DFT results

GGA-PBE predicts that ordered Mg0.5Zn0.5O (space group P-4m2) has a lattice constant a of 3.284 Å, a lattice constant c of 4.550 Å, a density of 4.117 g/cm³, a mean distance to the nearest neighbour of 1.991 Å, a shortest distance from O to its first shell of neighbours of 1.985 Å and a longest distance from O to its first shell of neighbours of 2.011 Å.
rev-vdW-DF2 predicts that W2Mo2Se5Te3 (space group P3m1) ([11-20] axis strained uniaxially by -1%) has a lattice constant a of 3.384 Å, a lattice constant c of 26.95 Å, a density of 8.358 g/cm³, a mean distance to the nearest neighbour of 2.591 Å, a shortest distance from Te to its first shell of neighbours of 2.712 Å and a longest distance from Te to its first shell of neighbours of 2.724 Å.
GGA-PBEsol gives Pt10HgPbSi2 (space group Pmmm) a lattice constant a of 3.956 Å, a lattice constant b of 7.161 Å, a lattice constant c of 7.909 Å, a density of 17.90 g/cm³, a mean distance to the nearest neighbour of 2.541 Å and a shortest distance from Pt to its first shell of neighbours of 2.436 Å.
GGA-PBEsol gives NiTl4 (space group Im-3m) (under 2 GPa) a lattice constant a of 6.238 Å, a density of 11.99 g/cm³, a mean distance to the nearest neighbour of 2.701 Å and a mean distance from the Ni site to its 8 nearest neighbours of 2.701 Å.
PBE+D3(BJ) predicts that HfSn3Se8 (space group P-4m2) has a lattice constant a of 4.476 Å, a lattice constant c of 15.55 Å, a density of 6.218 g/cm³, a mean distance to the nearest neighbour of 2.638 Å, a shortest distance from Se to its first shell of neighbours of 2.570 Å and a longest distance from Se to its first shell of neighbours of 2.675 Å.
PBE+D3(BJ) predicts that VAsCl (space group Amm2) (-4.5% (100) biaxial strain) has a lattice constant a of 13.51 Å, a lattice constant b of 2.978 Å, a lattice constant c of 4.904 Å, a density of 5.433 g/cm³, a mean distance to the nearest neighbour of 2.454 Å and a shortest distance from As to its first shell of neighbours of 2.564 Å.
GGA-PBEsol gives VW (space group Cmmm) (+2% biaxial strain in the (001) plane) a lattice constant a of 3.131 Å, a lattice constant b of 4.493 Å, a lattice constant c of 4.175 Å, a density of 13.28 g/cm³, a mean distance to the nearest neighbour of 2.609 Å and a shortest distance from W to its first shell of neighbours of 2.609 Å.
LDA predicts that LiAg7 (space group Fm-3m) has a lattice constant a of 7.961 Å, a density of 10.03 g/cm³, a mean distance to the nearest neighbour of 2.815 Å, a shortest distance from Ag to its first shell of neighbours of 2.815 Å and a longest distance from Ag to its first shell of neighbours of 2.815 Å.